First-principles data

TiZrMg₂, slab cut parallel to the (110) plane, about 8 Å thick, with silver in place of the outermost magnesium; HSE; spin polarisation near the Fermi level: 13.59 %; largest spin moment on one atom: 1.214 μB
Sr3Co2O4Cl2 in I4/mmm, (101) surface, 11.4 Å film; r2SCAN+rVV10; spin polarisation near the Fermi level: -74.36 %; largest spin moment on one atom: 2.440 μB
Co₂Ti₃(110) surface in P4/mmm, tetragonal, 8.3 Å thick film; r²SCAN (remark: doubtful); spin polarisation near the Fermi level: 17.28 %
ErCoGa5 in P4/mmm, neutral Co vacancy, 28-atom cell; GGA-PBEsol; spin polarisation near the Fermi level: -69.92 %; net spin moment of the cell: 9.488 μB; largest spin moment on one atom: 2.503 μB
In₃Pd₂ in P-3m1, trigonal, Fe substituting for Pd, site fraction 1/12; BEEF-vdW; spin polarisation near the Fermi level: -11.94 %; net spin moment of the cell: 2.009 μB; largest spin moment on one atom: 2.116 μB
manganese selenide in R-3m, rhombohedral; MS1 (remark: not the ground state); spin polarisation near the Fermi level: 14.49 %; largest spin moment on one atom: 4.265 μB
MnGaGe in I4/mmm, (100) surface, 7.8 Å film; HSE (remark: doubtful); spin polarisation near the Fermi level: -24.35 %
hexagonal gadolinium trihydride in P-3c1, trigonal, neutral H vacancy (5-fold site), 24-atom simulation cell; HISS (remark: doubtful); spin polarisation near the Fermi level: 76.59 %
cubic perovskite FeBaO₃, Zr substituting for Ba, site fraction 1/8; GGA-PBEsol (remark: doubtful); spin polarisation near the Fermi level: -36.79 %
nickel aluminate in I4₁/amd, tetragonal, C substituting for Ni, site fraction 1/4; r²SCAN; spin polarisation near the Fermi level: -77.11 %; net spin moment of the cell: 5.999 μB; largest spin moment on one atom: 1.727 μB
Mg8MnNi15 in R-3m; r²SCAN (remark: doubtful); spin polarisation near the Fermi level: -3.43 %
C15 Fe₂Yb in Fd-3m, cubic; GGA-PBEsol; spin polarisation near the Fermi level: -32.32 %; largest spin moment on one atom: 1.546 μB
NiPt₂Fe in P4mm, tetragonal, Mn substituting for Fe, site fraction 1/8; r²SCAN; spin polarisation near the Fermi level: -48.06 %; largest spin moment on one atom: 3.878 μB
GdP in Fm-3m, (001) surface, 11.3 Å film; LDA (VWN) (remark: doubtful); spin polarisation near the Fermi level: 40.68 %
SnRh₂Cr in I4/mmm, tetragonal, neutral Rh-on-Sn antisite defect, 32-atom simulation cell; TM; spin polarisation near the Fermi level: -9.46 %; net spin moment of the cell: 2.052 μB; largest spin moment on one atom: 2.890 μB
FeSb₂O₆(100) surface in P4₂/mnm, tetragonal, 7.0 Å thick film; N12 (remark: doubtful); spin polarisation near the Fermi level: -56.71 %